Computed values

compound; symmetry; theory; ΔEf [eV/atom]
CaMnNCl; Pmmn, No. 59; r2SCAN; -1.52
SrCaO2; R-3m; r2SCAN; -3.07
CrRu₃B₈; Pmm2, No. 25; PBEsol; -0.35
K₂BeSi₄; Pmmn, No. 59; r2SCAN; 0.04